{"formula": "Co2O12Y5", "sg": "P1", "xc": "r²SCAN+U", "Pugh's ratio B/G": 2.12, "speed of sound (longitudinal) [km s⁻¹]": 7.17, "S-wave velocity V_S [km s⁻¹]": 3.86, "average elastic wave velocity v_m [km s⁻¹]": 4.31, "Debye temp. [K]": 554, "κ_L,min [W/(m·K)]": 1.5}
{"formula": "BCrFe", "sg": "Ima2", "xc": "r2SCAN meta-GGA", "remark": "metallic, and in good metals electrons carry most of the heat", "Pugh's ratio B/G": 1.25, "speed of sound (longitudinal) [km s⁻¹]": 7.80, "S-wave velocity V_S [km s⁻¹]": 4.85, "average elastic wave velocity v_m [km s⁻¹]": 5.35, "Debye temp. [K]": 761, "κ_L,min [W/(m·K)]": 2.2}
{"formula": "BaFO2Sc", "sg": "P4/mmm", "xc": "r2SCAN meta-GGA", "Pugh's ratio B/G": 1.60, "speed of sound (longitudinal) [km s⁻¹]": 6.62, "S-wave velocity V_S [km s⁻¹]": 3.86, "average elastic wave velocity v_m [km s⁻¹]": 4.29, "Debye temp. [K]": 524, "κ_L,min [W/(m·K)]": 1.3}
{"formula": "GeSe5Sr4", "sg": "I4", "xc": "r²SCAN+rVV10", "Pugh's ratio B/G": 1.98, "speed of sound (longitudinal) [km s⁻¹]": 4.04, "S-wave velocity V_S [km s⁻¹]": 2.22, "average elastic wave velocity v_m [km s⁻¹]": 2.47, "Debye temp. [K]": 239, "κ_L,min [W/(m·K)]": 0.50}
{"formula": "YAuAl", "sg": "Pnma", "xc": "r2SCAN meta-GGA", "remark": "metallic, and in good metals electrons carry most of the heat", "Pugh's ratio B/G": 2.00, "speed of sound (longitudinal) [km s⁻¹]": 4.50, "S-wave velocity V_S [km s⁻¹]": 2.47, "average elastic wave velocity v_m [km s⁻¹]": 2.75, "Debye temp. [K]": 298, "κ_L,min [W/(m·K)]": 0.70}
{"formula": "YMnAl", "sg": "Imma", "xc": "r2SCAN meta-GGA", "remark": "metallic, and in good metals electrons carry most of the heat", "Pugh's ratio B/G": 1.35, "speed of sound (longitudinal) [km s⁻¹]": 5.44, "S-wave velocity V_S [km s⁻¹]": 3.32, "average elastic wave velocity v_m [km s⁻¹]": 3.67, "Debye temp. [K]": 401, "κ_L,min [W/(m·K)]": 0.91}
{"formula": "B2La2N2RhRu", "sg": "P-4m2", "xc": "r2SCAN meta-GGA", "remark": "metallic, and in good metals electrons carry most of the heat", "Pugh's ratio B/G": 2.61, "speed of sound (longitudinal) [km s⁻¹]": 5.81, "S-wave velocity V_S [km s⁻¹]": 2.93, "average elastic wave velocity v_m [km s⁻¹]": 3.28, "Debye temp. [K]": 405, "κ_L,min [W/(m·K)]": 1.1}
{"formula": "O19Sb6Sr4", "sg": "I23", "xc": "r2SCAN meta-GGA", "Pugh's ratio B/G": 1.88, "speed of sound (longitudinal) [km s⁻¹]": 5.37, "S-wave velocity V_S [km s⁻¹]": 2.99, "average elastic wave velocity v_m [km s⁻¹]": 3.33, "Debye temp. [K]": 410, "κ_L,min [W/(m·K)]": 1.1}
{"formula": "Cs2O6PtTl2", "sg": "C2/m", "xc": "r2SCAN meta-GGA", "Pugh's ratio B/G": 2.61, "speed of sound (longitudinal) [km s⁻¹]": 3.70, "S-wave velocity V_S [km s⁻¹]": 1.86, "average elastic wave velocity v_m [km s⁻¹]": 2.09, "Debye temp. [K]": 236, "κ_L,min [W/(m·K)]": 0.59}
{"formula": "MnPd5Sn", "sg": "P4/mmm", "xc": "r2SCAN meta-GGA", "remark": "metallic, and in good metals electrons carry most of the heat", "Pugh's ratio B/G": 3.04, "speed of sound (longitudinal) [km s⁻¹]": 4.54, "S-wave velocity V_S [km s⁻¹]": 2.17, "average elastic wave velocity v_m [km s⁻¹]": 2.44, "Debye temp. [K]": 285, "κ_L,min [W/(m·K)]": 0.76}
{"formula": "Ba2Cu2Se5Zr", "sg": "C2/m", "xc": "r²SCAN+rVV10", "Pugh's ratio B/G": 1.83, "speed of sound (longitudinal) [km s⁻¹]": 3.94, "S-wave velocity V_S [km s⁻¹]": 2.22, "average elastic wave velocity v_m [km s⁻¹]": 2.47, "Debye temp. [K]": 252, "κ_L,min [W/(m·K)]": 0.55}
{"formula": "Sc2Zr3Ni2", "sg": "C2/m", "xc": "r2SCAN meta-GGA", "remark": "metallic, and in good metals electrons carry most of the heat", "Pugh's ratio B/G": 2.72, "speed of sound (longitudinal) [km s⁻¹]": 4.92, "S-wave velocity V_S [km s⁻¹]": 2.44, "average elastic wave velocity v_m [km s⁻¹]": 2.74, "Debye temp. [K]": 302, "κ_L,min [W/(m·K)]": 0.75}
{"formula": "CaCoF6", "sg": "R-3", "xc": "r²SCAN+U", "Pugh's ratio B/G": 1.28, "speed of sound (longitudinal) [km s⁻¹]": 3.72, "S-wave velocity V_S [km s⁻¹]": 2.30, "average elastic wave velocity v_m [km s⁻¹]": 2.54, "Debye temp. [K]": 321, "κ_L,min [W/(m·K)]": 0.83}
{"formula": "CuGaNiTi", "sg": "F-43m", "xc": "r2SCAN meta-GGA", "remark": "metallic, and in good metals electrons carry most of the heat", "Pugh's ratio B/G": 2.98, "speed of sound (longitudinal) [km s⁻¹]": 5.61, "S-wave velocity V_S [km s⁻¹]": 2.70, "average elastic wave velocity v_m [km s⁻¹]": 3.03, "Debye temp. [K]": 386, "κ_L,min [W/(m·K)]": 1.1}
{"formula": "Cs2F4Sn", "sg": "Cmcm", "xc": "r2SCAN meta-GGA", "Pugh's ratio B/G": 1.51, "speed of sound (longitudinal) [km s⁻¹]": 2.29, "S-wave velocity V_S [km s⁻¹]": 1.36, "average elastic wave velocity v_m [km s⁻¹]": 1.50, "Debye temp. [K]": 151, "κ_L,min [W/(m·K)]": 0.32}
{"formula": "AgBSe2", "sg": "C2/c", "xc": "r2SCAN meta-GGA", "Pugh's ratio B/G": 2.25, "speed of sound (longitudinal) [km s⁻¹]": 3.53, "S-wave velocity V_S [km s⁻¹]": 1.86, "average elastic wave velocity v_m [km s⁻¹]": 2.08, "Debye temp. [K]": 232, "κ_L,min [W/(m·K)]": 0.57}